Calculated properties

At the ωB97M-V//ωB97X-D3(BJ) level, gaseous ReCl3 (name: rhenium trichloride) shows a Re 5d share of the orbital emptied by vertical ionization of 52 %, a Cl 3p share of the orbital emptied by vertical ionization of 41 %, a Re 6s share of the orbital emptied by vertical ionization of 4 % and a root-mean-square radius of the orbital emptied by vertical ionization of 1.8 Å.
According to ωB97M-V//ωB97X-D3(BJ), gaseous Re(OH)3 (name: trihydroxorhenium) has a Re 5d share of the orbital emptied by vertical ionization of 65 %, a Re 6s share of the orbital emptied by vertical ionization of 32 % and a root-mean-square radius of the orbital emptied by vertical ionization of 1.4 Å.